Compound; Case; Theory; Remark; Result
hydrogen interstitial (H_i) in a-In-Ga-Mg-O with In:Ga:Mg = 1:1:1; 154-atom sample no. 3, Fermi level at the conduction band minimum, against ½H2; HSE06 (relaxed in HSE06); "a learned potential made the glass; not checked against measurements; includes a lasting rearrangement of the glass"; formation energy of the charge -1 defect at its most stable site as an OH group with two electrons trapped alongside -0.19 eV
H interstitial in amorphous Sn-Zn-O (Sn:Zn = 1:1); 155-atom sample no. 6, Fermi level at the conduction band minimum, against ½H2; r2SCAN; "a learned potential made the glass; not checked against measurements"; "formation energy E^f[X^q] of the lowest-energy site, q = +1 -1.38 eV; minimum E_form over sites (q = -1, non-hydride structures omitted at q = -1) 1.17 eV"
H interstitial in amorphous In-Ga-O (In:Ga = 2:1); 180-atom sample no. 3, Fermi level at the conduction band minimum, against ½H2; HISS; "a learned potential made the glass; not checked against measurements; includes a lasting rearrangement of the glass"; formation energy of the charge -1 defect at its most stable site as an OH group with two electrons trapped alongside -0.22 eV
hydrogen interstitial (H_i) in a-In-Ga-Zn-O with In:Ga:Zn = 2:2:1; 168-atom sample no. 4, Fermi level at the conduction band minimum, against ½H2; HISS; "a learned potential made the glass; not checked against measurements"; "formation energy E^f[X^q] of the lowest-energy site, q = +1 -0.61 eV; minimum E_form over sites (q = -1, non-hydride structures omitted at q = -1) 0.04 eV"